Simulation summary

Compound	Symmetry	Theory	Mean distance from O to its nearest neighbour [Å]
Ba2HgO2Br2	C2/m	hybrid DFT (HSE06)	1.988